Calculated properties

With DFT-HSE06, we obtain for the Zr_Al–V_N pair in AlN (charge 0, spin 1, about Cs symmetry, nucleus: Al with 4 N at 1.87 to 1.90 Å, 5.31 Å from the atom with the most spin, mean of 2 alike) (remark: rough, as it's sensitive to the k-mesh; the isotropic part lacks core polarization) an aluminum-27 A-tensor principal value closest to zero of 5.06 MHz, an intermediate-magnitude principal value of the ²⁷Al hyperfine tensor of 5.14 MHz and a largest-magnitude principal value of the ²⁷Al hyperfine tensor of 7.72 MHz.
Calculations on the Hf_Al–Zr_Al pair in α-Al2O3 (charge +1, spin 1/2, about C3 symmetry, nucleus: Al with 6 O at 1.83 to 2.01 Å, 3.49 Å from the atom with the most spin, mean of 3 alike) with DFT-HSE06 (remark: the isotropic part lacks core polarization) yield an aluminum-27 A-tensor principal value closest to zero of 2.36 MHz, an intermediate-magnitude principal value of the ²⁷Al hyperfine tensor of 2.42 MHz and a largest-magnitude principal value of the ²⁷Al hyperfine tensor of 3.75 MHz.